Formula  Symmetry  Theory  Result
monoclinic Li5US5  C2/m, No. 12  r²SCAN shifted to the HSE06 gap  refractive index at 589 nm for light polarized at 23° to a 2.35; b-axis refractive index at 589 nm 2.38; refractive index at 43° from [001] at a wavelength of 589 nm 2.40
yellow-phase CsSnI3  Pnma  r²SCAN+rVV10 shifted to the HSE06 gap  n_a(589 nm) 2.43; b-axis refractive index at 589 nm 2.52; refractive index at 589 nm for light polarized along c 2.43
monoclinic KTl2BrF2  P21/m, No. 11  r²SCAN+rVV10 shifted to the HSE06 gap  refractive index at 32° from [001] at a wavelength of 589 nm 2.01; b-axis refractive index at 589 nm 2.07; refractive index at 589 nm for light polarized at 48° to a 2.17
tetragonal Ca3ZnON2  P4/mmm, No. 123  r²SCAN shifted to the HSE06 gap  RI at 589 nm (polarization ⊥ c) 2.22; refractive index at 589 nm for light polarized along c 2.77
monoclinic SrZnSb  C2/m, No. 12  r²SCAN+rVV10 shifted to the HSE06 gap  refractive index at 12° from [001] at a wavelength of 589 nm 3.84; b-axis refractive index at 589 nm 4.57; refractive index at 589 nm for light polarized at 22° to a 4.59
orthorhombic Bi3SbO7  C2221, No. 20  r²SCAN shifted to the HSE06 gap + spin-orbit coupling  n_a(589 nm) 2.52; b-axis refractive index at 589 nm 2.56; refractive index at 589 nm for light polarized along c 2.54
BaCu2Se2  P-3m1  r²SCAN shifted to the HSE06 gap  RI at 589 nm (polarization ⊥ c) 3.19; refractive index at 589 nm for light polarized along c 3.47
trigonal TlHgScF6  P312, No. 149  r²SCAN shifted to the HSE06 gap  RI at 589 nm (polarization ⊥ c) 1.65; refractive index at 589 nm for light polarized along c 1.62